DFT results

In5Ga2Bi2 (Cmce) by r2SCAN+rVV10 => average Bader volume per In atom 24.8 Å³, average Bader volume per Ga atom 20.9 Å³, average Bader volume per Bi atom 34.0 Å³
BaNi5Sn2 (Immm) by DFT-r2SCAN => average Bader volume per Ba atom 23.4 Å³, average Bader volume per Ni atom 14.6 Å³, average Bader volume per Sn atom 21.5 Å³